According to r2SCAN-D4//ωB97X-D3(BJ), TiCl⁻ formation through loss of neutral NH₃ in DEA to gaseous TiCl(NH₃) (remark: not checked against measurements; a ground state's spin is unsure) has a thermochemical threshold energy at 0 K of 0.25 eV.
At the r2SCAN-D4//ωB97X-D3(BJ) level, the gas-phase dissociative ionization e⁻ + GeH3(SMe) → GeH2(SMe)⁺ + H + 2 e⁻ (remark: not checked against measurements) shows a thermochemical threshold energy at 0 K of 10.38 eV.
According to r2SCAN-D4//ωB97X-D3(BJ), the gas-phase dissociative electron attachment e⁻ + WCl5(OiPr) → WCl4(OiPr)⁻ + Cl (remark: not checked against measurements) has a thermochemical threshold energy at 0 K of 0.10 eV.
According to CCSD(T)//ωB97X-D3(BJ), the gas-phase dissociative electron attachment e⁻ + AlH2(NCO) → AlH(NCO)⁻ + H (remark: not checked against measurements) has a thermochemical threshold energy at 0 K of 1.91 eV.
According to CCSD(T)//ωB97X-D3(BJ), the gas-phase dissociative electron attachment e⁻ + ZrCl3I → ZrCl3 + I⁻ (remark: not checked against measurements) has a thermochemical threshold energy at 0 K of 0.43 eV.
According to B2GP-PLYP-D3(BJ)//ωB97X-D3(BJ), the gas-phase dissociative electron attachment e⁻ + BMe2(NMe2) → BMe(NMe2) + CH3⁻ (remark: not checked against measurements) has a thermochemical threshold energy at 0 K of 4.28 eV.
According to CCSD(T)//ωB97X-D3(BJ), the F⁻ + CF₃OCCF₂ channel in DEA to gaseous CF₃OCF=CF₂ (parent molecule: perfluoro(methyl vinyl ether)) (remark: not checked against measurements) has a thermochemical threshold energy at 0 K of 1.89 eV.
According to PBE0-D3(BJ)//ωB97X-D3(BJ), the gas-phase ion-pair formation e⁻ + HNsBu2 → CH3CH2CH(CH3)NH⁺ (rearranged) + CH3CHCH2CH3⁻ + e⁻ (parent molecule: di-sec-butylamine) (remark: not checked against measurements) has a thermochemical threshold energy at 0 K of 8.27 eV.
According to ωB97M-V//ωB97X-D3(BJ), the gas-phase ion-pair formation e⁻ + InMe2(iBu) → InMe(iBu)⁺ + CH3⁻ + e⁻ (remark: not checked against measurements) has a thermochemical threshold energy at 0 K of 8.25 eV.
According to r2SCAN-D4//ωB97X-D3(BJ), the gas-phase dissociative ionization e⁻ + SnMe(OH) → SnMe + OH⁺ + 2 e⁻ (remark: not checked against measurements) has a thermochemical threshold energy at 0 K of 16.88 eV.
According to ωB97M-V//ωB97X-D3(BJ), the gas-phase dissociative electron attachment e⁻ + GaBr3(NHMe2) → GaBr3⁻ + HNMe2 (remark: not checked against measurements) has a thermochemical threshold energy at 0 K of -0.49 eV.
At the CCSD(T)//ωB97X-D3(BJ) level, dissociative electron attachment to gas-phase AlH(SH) yielding H⁻ and Al(SH) (remark: not checked against measurements) shows a thermochemical threshold energy at 0 K of 1.03 eV.
At the CCSD(T)//ωB97X-D3(BJ) level, the Cl-loss channel forming InF⁻ in DEA to gaseous InFCl (remark: not checked against measurements) shows a thermochemical threshold energy at 0 K of 1.43 eV.
At the B2GP-PLYP-D3(BJ)//ωB97X-D3(BJ) level, the electron-induced fragmentation of gas-phase NbO into O⁺, a neutral niobium atom and 2 outgoing electrons (remark: not checked against measurements) shows a thermochemical threshold energy at 0 K of 21.45 eV.
At the r2SCAN-D4//ωB97X-D3(BJ) level, the gas-phase EI fragmentation pathway WCl₅(OH₂) + e⁻ → [WCl₅]⁺ + H₂O + 2e⁻ (remark: not checked against measurements) shows a thermochemical threshold energy at 0 K of 8.96 eV.
According to B2GP-PLYP-D3(BJ)//ωB97X-D3(BJ), the gas-phase ion-pair formation e⁻ + WMe → W⁺ + CH3⁻ + e⁻ (remark: not checked against measurements) has a thermochemical threshold energy at 0 K of 10.32 eV.